ωB97M-V/SMD//B3LYP-D4 predicts that the first intermediate in the aqueous cleavage of the Ti-O bond of Ti(OH)3-OTi(OH)3 (a cluster model of TiO2) by HF2⁻ (4 further explicit waters, etchant at 1 mol/L, a path on which the metal first binds the new group; at this point: with the bond whole and a new group other than water on the metal) has a WBI of the Ti–O bond to the leaving group of 0.74, an IAO net charge q(Ti) of the central atom of 1.50 e, an IAO-derived partial atomic charge on the O being displaced of -0.74 e and a Wiberg bond order of the new Ti–F bond of 0.64. ωB97M-V/SMD//B3LYP-D4 gives the intermediate minimum along the reaction coordinate for Ti–O scission by HF in the water-solvated TiO$_2$ model cluster Ti(OH)$_3$-OTi(OH)$_3$ (2 further explicit waters, etchant at 1 mol/L, a path on which the metal first binds the new group; at this point: with the bond whole and a new group other than water on the metal) a WBI of the Ti–O bond to the leaving group of 0.74, an IAO net charge q(Ti) of the central atom of 1.52 e, an IAO-derived partial atomic charge on the O being displaced of -0.73 e and a Wiberg bond order of the new Ti–F bond of 0.68. ωB97M-V/SMD//B3LYP-D4 predicts that the solute Ti(OSiH$_3$)$_2$(OH)-OSiH$_3$ in liquid H2O (bond at the dash intact, prior to any attack) has a WBI of the Ti–O bond to the leaving group of 0.95, an IAO net charge q(Ti) of the central atom of 1.52 e, an IAO-derived partial atomic charge on the O being displaced of -0.88 e, an E$_{HOMO}$ of -10.796 eV and a LUMO energy (may be a diffuse state) of 0.553 eV.